Within DFT-HSE06, Ba on Hf's site next to S on O's site in monoclinic HfO2 (space group P21/c) (remark: Ba_Hf–S_O(+4) may not be converged) is found to have a metastable charge-state transition level (+4/+3) referenced to the VBM of 2.35 eV and a metastable charge-state transition level (+4/+3) under the CBM of 3.34 eV.